We ran GLLB-SC on TaVO$_{5}$ (tantalum vanadium oxide) (P2$_{1}$/m) and found that its conduction-band effective mass is 3.38 m_0.

When Ta$_{2}$Si$_{3}$C$_{5}$ (R3m) is calculated with MACE-MPA-0 (machine-learned potential), the formation energy from the elements is -0.10 eV atom⁻¹.

When Hf$_{4}$AlC$_{3}$ (hafnium aluminum carbide) (P6$_{3}$/mmc) is calculated with DFT (PBE), the volumetric mass density is 10.95 g/cm³, the mean nearest-neighbour distance is 2.358 Å, the a-axis lattice constant is 3.298 Å, the unit cell dimension c is 25.00 Å and the mean first-shell distance at the Hf site is 2.308 Å.

We ran PBE0@PBE on an ultrathin sheet of WSe$_{2}$ (tungsten selenide) and found that its calculated band-gap energy is 2.82 eV.

When B3Sb2As (Imm2) (-0.75% biaxial strain in the (001) plane) is calculated with DFT (PBEsol) (remark: doubtful), the ε$_{s}$ is 11.5.

When intermetallic CoPtAl$_{2}$ (Pmc2$_{1}$) is calculated with r2SCAN meta-GGA, the calculated band-gap energy is 0.00 eV.

We ran PBE0@PBE on HfWO$_{5}$ (hafnium tungsten oxide) (C2) (under an applied pressure of 8 GPa) and found that its calculated minimum direct energy gap is 5.128 eV.

We ran r2SCAN meta-GGA on Ba$_{2}$SrSeO$_{6}$ (R-3) (remark: doubtful) and found that its reciprocal of the direction-averaged inverse hole effective mass is 1.974 m_0.